## intermediate formed during Cd–S scission of the CdS model cluster Cd(OH)(H2O)2-SH by aqueous HBr, 3 further explicit waters, etchant at 1 mol/L, its parts already together, a path on which the metal first binds the new group; at this point: with the bond whole and a new group other than water on the metal
ωB97M-V/SMD//B3LYP-D4 results
Wiberg index of the scissile Cd–S bond to the leaving group: 0.38
q_IAO(central Cd): 1.41 e
IAO charge on the leaving S: -0.77 e
Wiberg bond index of the newly formed Cd–Br bond: 0.28